First-principles data

NbAl5 (P6322, hexagonal), +1.6% strain along [0001], no Poisson relaxation by GGA-PBE → avg. NN distance r_NN 2.840 Å, shortest bond length from Al to its first coordination sphere 2.839 Å, longest Al bond length in the first coordination shell 2.903 Å
ordered ZrS1.5Se0.5 (R3m, rhombohedral), in the unit cell of Mo2S3Se by PBE+D3(BJ) → avg. NN distance r_NN 2.513 Å, mean Zr-site bond distance (CN = 6) 2.532 Å
ZrSSe, two-dimensional crystal by GGA-PBE → avg. NN distance r_NN 2.613 Å, separation of the outermost nuclei along the surface normal 3.248 Å, unit-cell parameter a 3.736 Å, b-axis lattice constant 6.461 Å, mean Zr-site bond distance (CN = 6) 2.636 Å
ordered Ta0.5Nb0.5N (P-6, hexagonal), -2.4% (0001) biaxial strain, out-of-plane dimension fixed by GGA-PBEsol → avg. NN distance r_NN 2.043 Å, shortest bond length from Ta to its first coordination sphere 2.002 Å, longest Ta bond length in the first coordination shell 2.120 Å
InSbTe3, two-dimensional crystal, in the unit cell of BiSbTe3 by GGA-PBEsol → avg. NN distance r_NN 2.970 Å, separation of the outermost nuclei along the surface normal 6.972 Å, mean In-site bond distance (CN = 6) 3.006 Å
SrZnSi3 (I4mm, tetragonal), in the unit cell of SrAuSi3 by GGA-PBE → avg. NN distance r_NN 2.680 Å, mean Zn-site bond distance (CN = 5) 2.561 Å
SnGe2O6 (C222, orthorhombic), in the unit cell of Ti2SnO6 by GGA-PBEsol → avg. NN distance r_NN 1.803 Å, mean Ge-site bond distance (CN = 4) 1.783 Å
Ge3C (P3m1, trigonal), sheared by +2.25% between the [11-20] and [1-100] axes by GGA-PBE → avg. NN distance r_NN 2.164 Å, shortest bond length from C to its first coordination sphere 2.007 Å, longest C bond length in the first coordination shell 2.216 Å
HfSnTe2Se2 (C2, monoclinic), +1.5% strain along [100], no Poisson relaxation by r²SCAN → avg. NN distance r_NN 2.601 Å, shortest bond length from Hf to its first coordination sphere 2.510 Å, longest Hf bond length in the first coordination shell 2.748 Å
KRbAu2 (Fm-3m), -2.4% biaxial strain in the (001) plane, other dimensions held by GGA-PBE → avg. NN distance r_NN 3.505 Å, shortest bond length from K to its first coordination sphere 3.505 Å, longest K bond length in the first coordination shell 3.505 Å
CuO (P42/mmc, tetragonal), +1.6% (001) biaxial strain, out-of-plane dimension fixed by r²SCAN → avg. NN distance r_NN 1.954 Å, shortest bond length from O to its first coordination sphere 1.954 Å, longest O bond length in the first coordination shell 1.954 Å
MnZnTi2O6 (R3, rhombohedral), sheared by +1.5% between the [1-100] and [11-20] axes by GGA-PBE → avg. NN distance r_NN 1.927 Å, shortest bond length from Ti to its first coordination sphere 1.886 Å, longest Ti bond length in the first coordination shell 2.123 Å
LaNdH6 (R-3m, rhombohedral), +1.5% (0001) biaxial strain, out-of-plane dimension fixed by DFT-LDA → avg. NN distance r_NN 2.282 Å, shortest bond length from La to its first coordination sphere 2.363 Å, longest La bond length in the first coordination shell 2.375 Å
Rb2HfCl6 (Fm-3m), on the lattice of Cs2HfCl6 by GGA-PBE → avg. NN distance r_NN 2.762 Å, mean Rb-site bond distance (CN = 12) 3.798 Å
Ti4CN3 (Cmmm, orthorhombic), +2% (001) biaxial strain, out-of-plane dimension fixed by r²SCAN → avg. NN distance r_NN 2.146 Å, shortest bond length from Ti to its first coordination sphere 2.139 Å, longest Ti bond length in the first coordination shell 2.209 Å
CrNiAs (P-62m, hexagonal), sheared by +2.25% between the [11-20] and [1-100] axes by GGA-PBEsol → avg. NN distance r_NN 2.368 Å, shortest bond length from Ni to its first coordination sphere 2.299 Å, longest Ni bond length in the first coordination shell 2.836 Å
InVS2Se2 (Cm, monoclinic), +2.25% strain along [001], no Poisson relaxation by PBE+D3(BJ) → avg. NN distance r_NN 2.439 Å, shortest bond length from S to its first coordination sphere 2.329 Å, longest S bond length in the first coordination shell 2.713 Å
MnFePtCo9 (P3m1), +2% biaxial strain in the (0001) plane, other dimensions held by GGA-PBE → avg. NN distance r_NN 2.534 Å, shortest bond length from Pt to its first coordination sphere 2.573 Å, longest Pt bond length in the first coordination shell 2.592 Å
GeSiCSn (Cm, monoclinic), +1.5% strain along [001], no Poisson relaxation by GGA-PBE → avg. NN distance r_NN 2.110 Å, shortest bond length from Si to its first coordination sphere 1.812 Å, longest Si bond length in the first coordination shell 1.867 Å
YVS6, two-dimensional crystal, strained +4.8% along both in-plane axes by GGA-PBEsol → avg. NN distance r_NN 2.284 Å, separation of the outermost nuclei along the surface normal 5.965 Å, shortest bond length from V to its first coordination sphere 2.414 Å, longest V bond length in the first coordination shell 2.717 Å
TaC2 (P6/mmm, hexagonal), in the unit cell of TaB2 by GGA-PBE → avg. NN distance r_NN 2.008 Å, mean C-site bond distance (CN = 3) 1.791 Å
anatase HfO2 (I41/amd), +2.4% shear strain between [110] and [001] by GGA-PBEsol → avg. NN distance r_NN 2.047 Å, shortest bond length from O to its first coordination sphere 2.047 Å, longest O bond length in the first coordination shell 2.117 Å
In5GaP6 (Pm, monoclinic), -4.5% strain along [010], no Poisson relaxation by DFT-LDA → avg. NN distance r_NN 2.426 Å, shortest bond length from P to its first coordination sphere 2.326 Å, longest P bond length in the first coordination shell 2.531 Å
ordered CdS0.2Te0.8 (R3m, rhombohedral), +1.6% strain along [11-20], no Poisson relaxation by GGA-PBEsol → avg. NN distance r_NN 2.733 Å, shortest bond length from Te to its first coordination sphere 2.796 Å, longest Te bond length in the first coordination shell 2.823 Å